Simulation summary

r2SCAN meta-GGA run on CaCo2Ga2 (P4/nmm) finished: average net Bader charge per Ca atom = 1.39 e, average net Bader charge per Co atom = -0.48 e, average net Bader charge per Ga atom = -0.22 e
r2SCAN meta-GGA run on ScRh3Si7 (R-3c) finished: average net Bader charge per Sc atom = 1.68 e, average net Bader charge per Rh atom = -1.37 e, average net Bader charge per Si atom = 0.35 e
r2SCAN+rVV10 run on Rb2PdBr2Cl2 (Cmmm) finished: average net Bader charge per Rb atom = 0.86 e, average net Bader charge per Pd atom = 0.54 e, average net Bader charge per Br atom = -0.52 e, average net Bader charge per Cl atom = -0.60 e
r2SCAN meta-GGA run on PrMo2SbO9 (C2/c) finished: average net Bader charge per Pr atom = 2.38 e, average net Bader charge per Mo atom = 2.75 e, average net Bader charge per Sb atom = 2.02 e, average net Bader charge per O atom = -1.10 e
r2SCAN meta-GGA run on ordered W0.5Mo0.5Si2 (C2/m) finished: average net Bader charge per W atom = 0.09 e, average net Bader charge per Mo atom = 0.17 e, average net Bader charge per Si atom = -0.06 e
r2SCAN+rVV10 run on ordered Rb0.5Li0.5Cl (Cmcm) finished: average net Bader charge per Rb atom = 0.86 e, average net Bader charge per Li atom = 0.90 e, average net Bader charge per Cl atom = -0.88 e
r2SCAN meta-GGA run on LaYCu2 (Amm2) finished: average net Bader charge per La atom = 1.15 e, average net Bader charge per Y atom = 1.46 e, average net Bader charge per Cu atom = -1.31 e
r2SCAN meta-GGA run on KSrScSi2O7 (P2_1/c) finished: average net Bader charge per K atom = 0.85 e, average net Bader charge per Sr atom = 1.66 e, average net Bader charge per Sc atom = 2.18 e, average net Bader charge per Si atom = 3.30 e, average net Bader charge per O atom = -1.61 e
r2SCAN meta-GGA run on La3Mg4Ir4 (Immm) finished: average net Bader charge per La atom = 1.42 e, average net Bader charge per Mg atom = 1.49 e, average net Bader charge per Ir atom = -2.56 e
r2SCAN meta-GGA run on jadeite (NaAlSi2O6) finished: average net Bader charge per Na atom = 0.89 e, average net Bader charge per Al atom = 2.61 e, average net Bader charge per Si atom = 3.34 e, average net Bader charge per O atom = -1.69 e
r2SCAN+rVV10 run on In3Te (R-3m) finished: average net Bader charge per In atom = 0.23 e, average net Bader charge per Te atom = -0.70 e
r2SCAN meta-GGA run on Zr2N2Se (Immm) finished: average net Bader charge per Zr atom = 2.33 e, average net Bader charge per N atom = -1.70 e, average net Bader charge per Se atom = -1.25 e